Computed values

[r²SCAN] tetragonal WGe₂ (space group I4/mmm), Ru at the W position, 1 in 9: density of states within about 0.4 eV of the Fermi level = 0.263 states/eV per atom